DFT results

- orthorhombic chromium thiobromide (#59): r²SCAN+rVV10 density 4.09 g/cm³, energy above competing phases -3 meV/atom, cohesive energy 3.84 eV/atom; vs observed: density = 4.148 g/cm³ (single crystal, 100 K, X-ray density, single-crystal X-ray diffraction)
- cubic Cs1 I3 In1 (#221): r²SCAN+rVV10 density 4.74 g/cm³, energy above competing phases 25 meV/atom, cohesive energy 2.64 eV/atom, states at Fermi level 0.22 per eV per atom
- tetragonal I4 S1 W1 (#79): r²SCAN+rVV10 density 5.49 g/cm³, energy above competing phases 108 meV/atom, cohesive energy 3.06 eV/atom
- tetragonal lanthanum aluminum germanide (#109): r²SCAN density 5.60 g/cm³, energy above competing phases -65 meV/atom, cohesive energy 4.60 eV/atom, states at Fermi level 0.12 per eV per atom
- tetragonal I4 K2 Te1 (#123): r²SCAN density 3.69 g/cm³, energy above competing phases 39 meV/atom, cohesive energy 2.29 eV/atom
- orthorhombic Cs1 Ga2 Ge3 Sn1 Te2 (#38): GGA-PBEsol density 5.38 g/cm³, states at Fermi level 0.21 per eV per atom
- rhombohedral K4 Pt1 Te2 (#166): r²SCAN+rVV10 density 3.77 g/cm³, energy above competing phases 107 meV/atom, cohesive energy 3.04 eV/atom
- Hf2N2Te (P-3m1): r²SCAN density 10.41 g/cm³, cohesive energy 6.54 eV/atom, states at Fermi level 0.10 per eV per atom
- rhombohedral Se3 Si4 (#148): r²SCAN+rVV10 density 3.43 g/cm³, energy above competing phases 39 meV/atom, cohesive energy 4.19 eV/atom
- orthorhombic Mn3 S2 Se1 (#44): r²SCAN+rVV10 density 3.86 g/cm³, energy above competing phases 12 meV/atom, cohesive energy 4.24 eV/atom
- orthorhombic F3 Rb1 Sn1 (#59): r²SCAN+rVV10 density 4.19 g/cm³, energy above competing phases 17 meV/atom, cohesive energy 4.12 eV/atom
- Na4BaSb2 (R-3m): r²SCAN density 3.55 g/cm³, energy above competing phases 13 meV/atom, cohesive energy 2.41 eV/atom